Calculated properties

## O replacing a dangling-bond As atom whose three back-bonds go to Ga, near the HfO2/GaAs(110) interface, 1.1 Å deep in GaAs from interface 2, the bottom (110) face of GaAs in contact with HfO2
HISS results
remark: one site in one model; shallow levels aren't counted; the defect moves or rebonds away from this site; includes a wider rearrangement of the stack
q(EF = E_VBM), GaAs: 0.00 e
thermodynamically stable charge state at EF = E_CBM in GaAs: -2 e

## silicon carbide (#186), Cr_Si at a 90° Si-core Shockley partial on the (0001) basal plane, 4H polytype, Burgers vector 1/3⟨1-100⟩, line along ⟨11-20⟩, glide plane (0001), core structure: glide set, with the single-period reconstruction, one defect per 12.3 Å of line
DFT (r2SCAN) results
dNN(Cr) at the dislocation core, q = 0: 1.92 Å
Löwdin atomic charge of Cr at the dislocation core (defect charge state 0): 0.97 e
Hirshfeld μ(Cr), core site, charge state 0: 2.36 Bohr magnetons
separation between the most favourable binding site and the centre of the dislocation core in charge state 0: 1.2 Å
percentage excess in Voronoi volume, in the pristine core, at its preferred site in charge state 0: 10.5 %